DFT results

compound & space group & case & theory & calculated energy band gap [eV] \\
\hline
Sn₉Au₆Li & P3m1, trigonal & - & r2SCAN meta-GGA & 0.00 \\
Bi₂TeO₆ & Cmce, orthorhombic & - & GW (G0W0 from r²SCAN) & 3.21 \\
MgCrP & R-3m & - & HSE06 hybrid DFT & 0.52 \\
CsLi3Ti2F12 & P312 & - & HSE06 hybrid DFT & 6.57 \\
Au₂PdV₂ & C2/m, monoclinic & spin polarization neglected & r2SCAN meta-GGA & 0.00 \\
GaSiAsO₅ & R3, rhombohedral & - & r²SCAN+rVV10 & 4.71 \\
tungsten pentaboride & Pmmn, orthorhombic & spin polarization neglected & r2SCAN meta-GGA & 0.00 \\
Cu₂AgAsO₄ & P4̄2c, tetragonal & - & r²SCAN+rVV10 & 0.00 \\